| compound | system | theory | remark | result |
|---|---|---|---|---|
| Mo(110) clean surface | reaction MoCl4* → MoCl3* + Cl* (further dissociation; following MoCl5 → MoCl4* + Cl*; the grafted Mo is bonded to four Mo of the surface), lateral cell area of 1.12 nm² | r²SCAN+rVV10 | - | Bader partial charge of the reacting molybdenum atom at the transition state 0.78 e; Bader partial charge of the reacting chlorine atom at the transition state -0.64 e |
| amorphous SiO2 with 4.1 OH per nm² | reaction O-H* + MoCl5 → O-MoCl4* + HCl at a full inhibitor layer of trimethoxy(propyl)silane (bound by Si(nPr)(OMe)3 + H* → SiC5H13O2* + CH4O; 2.8 per nm²), less one molecule per cell,, 1.45 nm² cell | r²SCAN+rVV10 | one patch of a glass that a learned potential made; the slab has a lower form | atoms-in-molecules (AIM) charge of the reacting Mo atom at the transition state 2.21 e; atoms-in-molecules (AIM) charge of the reacting Cl atom at the transition state -0.48 e |
| bare W(110) | reaction Mo(cht)(CO)3 → Mo(cht)(CO)2* + CO* (Mo(cht)(CO)3 = tricarbonyl(cycloheptatriene)molybdenum), 1.13 nm² cell | r²SCAN+rVV10 | - | atoms-in-molecules (AIM) charge of the reacting Mo atom at the transition state 1.05 e; atoms-in-molecules (AIM) charge of the reacting C atom at the transition state 0.13 e |